DFT results

Formula  Space group  System  Theory  net magnetization [μB/atom]
YCoF₆  R3̄  on the lattice of InCoF6  r2SCAN  0.50
HfMnCoPt  Pmmm  +1% biaxial strain in the (001) plane  optB86b-vdW  0.95